First-principles data

| formula | space group | system | functional | remark | result |
|---|---|---|---|---|---|
| Au3 Mn1 Ti4 | P4/mmm | Zr$_\text{Ti}$ defect (13-fold site), 12.5% Zr-doped | r2SCAN | - | a-axis length 3.010 angstrom; unit-cell parameter c 14.45 angstrom; mean distance between the dopant and its 13 nearest neighbours 2.880 angstrom; change in average atomic volume 2.564 % |
| Ge3 Si4 Sn5 | P1 | neutral V$_\text{Ge}$ defect (next to 2 Si and 2 Sn), 24-atom host supercell, chemical potentials taken from the elemental phases | TM | doubtful: it includes the strain energy of another functional's geometry | formation enthalpy 1.10 eV |
| Pt4PdCu7 | P-3m1 | Mn substituting for Cu (site 1 of 4), 14.3% Mn | r²SCAN-L | - | density of states within about 0.4 eV of the Fermi energy 0.494 states/eV per atom; DOS spin polarization near E$_{F}$ -8.55 %; M$_{tot}$ per cell 4.228 Bohr magnetons; largest on-site spin moment 3.709 Bohr magnetons |
| Ac2 Al1 O6 V1 | Fm$\bar{3}$m | Pb$_\text{Al}$ defect, substitution level 1/4 | v2-sregTM | - | density of states within about 0.4 eV of the Fermi energy 0.320 states/eV per atom; DOS spin polarization near E$_{F}$ 98.91 %; M$_{tot}$ per cell 8.985 Bohr magnetons; largest on-site spin moment 2.124 Bohr magnetons |
| In5Ga2P2As5 | Cm | Ge substituting for P (next to 1 Ga and 3 In), 1 in 6 | r²SCAN+D3(BJ)-ATM | doubtful: it includes the strain energy of another functional's geometry | energy of substitution 1.66 eV |
| In4Ga3P2As5 | R3m | neutral P interstitial, 42-atom cell, from the pure elements | PBEsol | - | formation enthalpy 1.81 eV |
| Cr1 Cs1 Te2 | R3m | - | PBEsol+DMFT | - | largest long-lived d-shell local moment in the paramagnetic state 3.482 Bohr magnetons; maximum instantaneous local moment of a d shell 3.667 Bohr magnetons |
| C1 Hf2 N3 Ti2 | P4/mmm | S$_\text{C}$ defect, substitution level 1/4 | LDA | doubtful: it includes the strain energy of another functional's geometry | energy of substitution 0.03 eV |